Computed values

The removal of one surface atom as Au(g) on Cl-covered Au(111) at a coverage of 3.4 Cl atoms/nm², starting from the clean surface (lateral cell area of 0.87 nm²) was studied in rev-vdW-DF2//r²SCAN+rVV10 (remark: not checked against measurements; an upper bound), where its removal energy at the easiest site found, with any ligands taken from the surface equals 3.49 eV.
Si(CH3)(OH)2-OSi(OH)3 (cluster model of a low-k organosilicate) undergoing aqueous Si-O bond cleavage by HO2⁻ that retains its O-O bond (with 3 extra explicit water molecules and 1 M etchant, via an associative route) was studied in ωB97M-V/SMD//B3LYP-D4 (remark: this method missed its lab check), where its gas-phase electronic contribution to the activation free energy at 25 °C equals 72.1 kJ mol⁻¹, its continuum solvation correction ΔΔG_solv to the free-energy barrier at 25 °C equals -1.8 kJ mol⁻¹, its vibrational zero-point term in the activation Gibbs energy at T = 25 °C equals -1.8 kJ mol⁻¹, its thermal correction to ΔH‡ at 25 °C (ZPE not included) equals -0.8 kJ mol⁻¹ and its entropic contribution (−TΔS‡) to the Gibbs free energy of activation at 25 °C equals 2.2 kJ mol⁻¹.
An O atom (of a hydroxyl; neighbours Ga at 1.89 Å (which has 4 O), Zn at 2.01 Å (4 O), Zn at 2.25 Å (4 O); H at 1.011 Å; 1.01 Å from the defect) at interstitial H (charge +1; as a hydroxyl; nearest metals Ga at 2.3 Å, Zn at 2.4 Å, Zn at 2.5 Å, Ga at 2.7 Å and Ga at 2.8 Å) in amorphous Ga-Zn-O with Ga:Zn = 1:1 (1 eV broadening, energies calibrated against the measured ZnO peak) was studied in r²SCAN with half a core hole (remark: such values missed their lab check; a learned potential made the glass), where its O K-edge XANES onset energy at σ = 0.25 Mb equals 534.10 eV, its O K-edge XAS centroid (528–548 eV) equals 540.33 eV and its energy of the absorption maximum in the single-peaked O K-edge spectrum equals 540.9 eV.
the second intermediate in the aqueous cleavage of the Si-O bond of Si(C(CH3)3)(OH)2-OSiH3 (a cluster model of a low-k film or a silane's monolayer) by H3PO4 (3 further explicit waters, etchant at 1 mol/L, associative path; at this point: adduct) was studied in B3LYP-D4/C-PCM, where its Si–O distance to the leaving group equals 1.864 Å.
Within rev-vdW-DF2, an ordered monolayer of the phosphonic acid C6H2F5O3P (R-PO(OH)2 → RPO3H* + H*, R = pentafluorophenyl, H* on a surface anion) on adsorbate-free monoclinic HfO2(001) surface (2.53 molecules/nm², 2 per cell) (remark: this kind of calculation missed its lab check; protons moved, so the layer isn't quite the equation's product; includes a rearrangement of the surface) is found to have a z_max(molecules) − z_max(uncoated surface), excluding H atoms of 6.4 Å.
A C atom (in C3H9Si; bonded to 3 H and Si; C-Si 1.88 Å) of reacted SiMe3Cl (split into C3H9Si (on N) and Cl (on Si)) on bare (10-10) β-Si3N4 (areal coverage of 0.76 per square nanometer) was studied in HSE06 ΔSCF on r²SCAN+rVV10 geometries (remark: its lab check passed, but had no case like this; other products may be lower), where its BE(C 1s) relative to E_vac of the surface prior to adsorption (single-line experimental calibration) equals 289.58 eV.
diffusion of the pair of substitutional Ti and a vacancy on Si sites in bulk fluorite CoSi2 was studied in GGA-PBEsol (remark: not checked against measurements), where its E_mig equals 1.96 eV.
Within PBEsol on HSE06 geometries, Os on Zr's site in monoclinic ZrO2 (space group P21/c) (charge +1, spin 3/2, about C1 symmetry, nucleus: Zr with 7 O at 2.04 to 2.25 Å, 3.22 Å from the atom with the most spin) (remark: not checked against measurements; the sign means little, as η is near 1) is found to have a ⁹¹Zr nuclear quadrupole coupling constant (NQCC) of -17.9 MHz.
Within PBEsol on rescaled r²SCAN geometries, an isolated [0001] wire in vacuum, 1.09 nm in diameter, of Cu2Al3 (space group P-3m1) (32 atoms/cell, cell formula Al19Cu13, 300 K, I ∥ wire axis) (remark: not checked against measurements) is found to have a G_ball of 5.80 G₀, an area-specific ballistic conductance G_bal/A of 0.483 ×10¹⁵ S/m², a conductance per unit cross section relative to bulk in the ballistic limit of 0.844 and an electrical conductivity normalized to the bulk value for the same constant relaxation time of 0.559.
Within r²SCAN molecular dynamics, the recoil ejection of N from the surface of uncovered GaN(10-10) substrate (individual trajectory of nitrogen recoiling perpendicularly outward from 0.91 Å below the slab's highest atom, initial kinetic energy 9.16 eV, 4 N–Ga bonds to the surface, 0 K, 0.99 nm² cell) is found to have a displacement of N along the outward surface normal after 4.89 fs of 0.54 Å, a displacement of N along the outward surface normal after 10.14 fs of 1.07 Å, a displacement of N along the outward surface normal after 14.96 fs of 1.51 Å, a displacement of N along the outward surface normal after 21.94 fs of 2.04 Å, a displacement of N along the outward surface normal after 30.68 fs of 2.56 Å and a displacement of N along the outward surface normal after 42.5 fs of 3.08 Å.
the cleavage of the Si-H bond of SiH(GeH3)2-H (a cluster model of SiGe) by HF with H3O⁺ in aqueous solution (with 3 extra waters treated explicitly, 1 mol L⁻¹ preassembled etchant, direct pathway involving no adduct) was studied in r²SCAN-D4/SMD//B3LYP-D4 (remark: this method missed its lab check), where its Gibbs free energy of association of the separated reactants into the reactant complex at 25 °C equals 30.1 kJ mol⁻¹, its Gibbs free energy of activation for Si–F bond formation, Si–H bond cleavage and 3 H transfers at 25 °C relative to the separated reactants equals 89.7 kJ mol⁻¹ and its Gibbs energy ΔG of the post-reactive complex relative to the reactants at infinite separation (25 °C) equals -25.8 kJ mol⁻¹.
Within one-shot HSE06 on r²SCAN+rVV10 orbitals and geometries, a Wulff-shaped particle of rock salt (Fm-3m) AlN (with H2O at Δμ = -1.5 eV (relative to the free molecule, 0 K), neglecting all but bulk and surface energies) (remark: the same calculation in r2SCAN+rVV10 missed its lab check; rough under about 2 nm) is found to have an equivalent sphere diameter below which it is more stable than the wurtzite (P63mc) phase (at that phase's density) of 1.6 nm.
Within r²SCAN+rVV10, the 6-cation-layer unsupported (101) slab of anatase TiO2 (space group I41/amd) (2×1 cell, bare, 1 Al on Ti sites and 1 F on O sites per 39 Å² cell, dopants in the middle layers) (remark: not checked against measurements) is found to have a mean CN_eff(Al) of 6.0, an average bond length d_avg at the Al site of 1.882 Å, an average Bader charge on the aluminum atoms of 2.53 e, an average number of cations coordinated to F of 3, an average bond length d_avg at the F site of 2.080 Å and an average Bader charge on the fluorine atoms of -0.84 e.
the reaction SiH2Cl2* → SiHCl2* + H* on Si-terminated Mo3Si(110) precovered with 3.7 PF3 per nm² (1.35 nm² cell) was studied in harmonic transition-state theory on RPBE//rev-vdW-DF2 (remark: the layer rearranges into a higher form than its reference, and a lower one may exist), where its log10 k_b (s⁻¹ per site, unit coverages) at 300 °C equals 9.8 and its log10 γ (reaction probability per gas-phase collision with the surface, no blocking by the layer, 300 °C) equals -10.3.
Within LAK on r²SCAN geometries, an O atom (bonded to 3 In; 1.62 Å from the defect) at interstitial H (charge -1; as a hydroxyl; nearest metals In at 2.5 Å, In at 2.7 Å, In at 2.8 Å, In at 2.8 Å and In at 3.1 Å) in amorphous In-Zn-O with In:Zn = 1:1 (remark: such values missed their lab check; a learned potential made the glass; it may ionize in a larger cell; metals trap two of the electrons, and in HSE06 such forms are almost never as stable as charge +1) is found to have a ¹⁷O quadrupolar coupling constant C_Q of 3.29 MHz.
Within TASK, a missing indium atom near the interface of In0.5Ga0.5As coherently grown on InP(001) (6.7 Å inside the InP layer from interface no. 1, 4-fold P coordination) (remark: one site in one model; one charge is only metastable; the defect moves or rebonds away from this site; not converged with the cell's size; the same calculation in HSE06 missed its lab check) is found to have an ε(-1/-2) − E_VBM, In0.5Ga0.5As of -0.07 eV.